First-principles data

Formula	Symmetry	System	Functional	Remark	Result	experiment
wurtzite BP	P63mc	Br substituting for P, 12.5% Br	PBEsol+D3	doubtful: the cells may differ in a second way, such as a distortion that only some of them made, so their differences needn't come from the stated change	calculated widest gap near the Fermi level 1.501 eV; calculated gap between filled and empty levels 1.501 eV	undoped BP (F-43m): band gap = 2.1 eV
hexagonal ScAgSn intermetallic	P6_3mc, hexagonal	Sb atom occupying a Sn lattice site, 1 in every 12 substituted	r2SCAN	-	lattice constant a 4.597 Å; lattice constant c 7.047 Å; mean distance from the doped site to its 10 nearest neighbours 3.042 Å; change in volume per atom -0.034 %	-
cubic CaZnSn intermetallic	F-43m, cubic	Ga atom occupying a Sn lattice site, 1 in every 8 substituted	LDA	-	density of states within about 0.4 eV of the Fermi level 0.188 states/eV per atom	-
ScAsO4	P21/c	-	PBEsol	-	volume 10 Å³/atom	-
magnesium lead sulfide (Mg2PbS3)	-	(11-20) slab, around 8 Å in thickness, indices relative to the ordered structure's axes, outermost Pb exchanged for Hg	HSE03	-	ionization potential 6.3 eV	-
monoclinic strontium scandium oxide (Sr2Sc2O5)	C2/m, monoclinic	-	r2SCAN	-	electron effective mass 0.91 m_e	-
Mg4RuRhIrAu	P2/m	-	PET-OMAD-S (machine-learned potential)	-	volume 15 Å³/atom	-
monoclinic SnPb5SeTe3S2	Pm, monoclinic	-	HSE06	-	energy of mixing from SnPb5SeTe5 and SnPb5SeS5 in the Pm structure 34.55 meV/atom	-
Co2CuSn4	R-3m	(10-11) surface, 10.5 Å film	HSE03	doubtful: it includes the strain energy of another functional's geometry	surface energy 1.1 J/m2	-
hexagonal ordered W0.25Mo0.75SSe	P-6m2, hexagonal	neutral missing Mo atom (next to 3 S and 3 Se), 36-atom cell, chemical potentials of the pure elements	SevenNet-0+D3(BJ) (machine-learned potential)	-	formation energy 4.4 eV	-
stannite-type CZGS	-	Rh atom occupying a Cu lattice site, 1 in every 8 substituted	PBEsol	doubtful: the moment doesn't fit the electron count, so bands are partly filled on this k-mesh	net spin moment of the cell 0.666 μB; largest spin moment on one atom 0.337 μB	-
BiSb3Te6	Pm	-	r2SCAN+D3(BJ)	-	electron effective mass 0.12 m_e	-
Sc4S5Se	C2/m	-	HSE06	-	volume 22 Å³/atom	-
AlB3N2P2	Cm	sheet, 1 layer	HSE06+D3	-	share of 589 nm light that the free film absorbs 0.000 %; share of 193 nm light that the free film absorbs 12.18 %	-
orthorhombic strontium lanthanum niobium nitride (Sr2LaNbN4)	Pmn2_1, orthorhombic	neutral missing N atom (site 1 of 3), supercell of 32 atoms	r2SCANh	-	calculated widest gap near the Fermi level 0.953 eV; calculated gap between filled and empty levels 0.600 eV; net spin moment of the cell 1 μB	-
tetragonal lanthanum yttrium molybdenum oxide (LaYMo2O8)	I-4m2, tetragonal	-	r2SCAN	-	formation energy -2.8 eV/atom	-
hexagonal Ti3Co2Al3 intermetallic	P-62m, hexagonal	-	EAM (force field)	doubtful: it relaxed to a cell whose proportions differ from the given one's by over 8%	elastic constant C44 39.61 GPa; Poisson's ratio (Hill average) 0.349; longitudinal speed of sound in a polycrystal 5.300 km/s; transverse speed of sound in a polycrystal 2.552 km/s; elastic Debye temperature 336.9 K	-
tetragonal Co4Pd4PtNi4 intermetallic	I4/m, tetragonal	-	PBEsol	-	volume 12 Å³/atom	-
monoclinic Ge3S2Se	P2_1/m, monoclinic	Te atom occupying a S lattice site (site 2 of 2), 1 in every 8 substituted	r2SCAN+rVV10	-	substitution energy 0.8 eV	-
tetragonal Pt3Al	P4/mbm, tetragonal	Zr atom occupying an Al lattice site, 1 in every 8 substituted	HSE06	-	density of states within about 0.4 eV of the Fermi level 0.454 states/eV per atom	-
orthorhombic PtPdAg14 intermetallic	Amm2, orthorhombic	neutral missing Ag atom (site 5 of 7), 32-atom cell, chemical potentials of the pure elements	PBEsol	-	formation energy 1.3 eV	-
tetragonal ZrTi2Mn intermetallic	P4/mmm, tetragonal	-	r2SCAN	-	formation energy 0.0 eV/atom	-
CuAu-ordered copper indium sulfide	-	Ga atom occupying an In lattice site, 1 in every 8 substituted	r2SCAN	-	substitution energy -0.2 eV	-
rhombohedral CaZn2TeO6	R3, rhombohedral	Al atom occupying a Zn lattice site (site 1 of 2), 1 in every 8 substituted	r2SCAN	-	calculated widest gap near the Fermi level 2.318 eV; calculated gap between filled and empty levels 0.000 eV	-
orthorhombic zirconium germanide (ZrGe3)	Cmcm, orthorhombic	-	PBEsol+D3(BJ)	-	volume 17 Å³/atom	-
monoclinic ordered CdSnAs0.5Sb1.5	C2, monoclinic	-	r2SCAN	-	lattice constant a 14.18 Å; lattice constant b 6.496 Å; lattice constant c 6.456 Å	-
trigonal hafnium titanium nitride (Hf2Ti3N4)	P-3m1, trigonal	Zr atom occupying a Ti lattice site (3-fold site), 1 in every 12 substituted	r2SCAN	-	substitution energy 0.2 eV	-
cubic MgCu2In intermetallic	Fm-3m, cubic	(110) slab, d_slab = 11.1 Å	LDA	-	calculated band gap 0.0 eV	-
TaIr	Pmma	(001) surface, 9.6 Å film	HSE06	-	density of states within about 0.4 eV of the Fermi level 0.618 states/eV per atom	-
rhombohedral yttrium indium selenide (YInSe2)	R-3m, rhombohedral	Hf atom occupying an Y lattice site, 1 in every 7 substituted	revTPSS	doubtful: the moment doesn't fit the electron count, so bands are partly filled on this k-mesh	net spin moment of the cell 0.744 μB; largest spin moment on one atom 0.174 μB	-
tetragonal CaPb intermetallic	P4/mmm, tetragonal	(101) slab, d_slab = 11.2 Å	r2SCAN	-	work function 3.4 eV	-
MgCdHgS3	P3m1	Ga substituting for Hg (site 2 of 2), 1 in 6	r2SCAN	doubtful: the moment doesn't fit the electron count, so bands are partly filled on this k-mesh	calculated widest gap near the Fermi level 0.707 eV; calculated gap between filled and empty levels 0.000 eV	-